Computed values

crystal & symmetry & system & method & remark & result \\
\hline
RbC & Immm, no. 71 & - & PBEsol & - & calculated E$_{gap}$ 3.15 eV \\
Al$_{2}$GeS & I$\bar{4}$2d, no. 122 & ε$_{biax}$ = -1.5% in the (110) plane & SevenNet-l3i5 (machine-learned potential) & - & volume 22.5 Å^3/atom \\
CoZn & Pm$\bar{3}$m, no. 221 & - & LAK & - & calculated E$_{gap}$ 0.00 eV \\
Ti3MoRu2 & P4/mmm & on the lattice of Zr3MoRu2 & HSE06 & without LO-TO splitting & highest-frequency Γ mode without LO–TO splitting 300 cm⁻¹ \\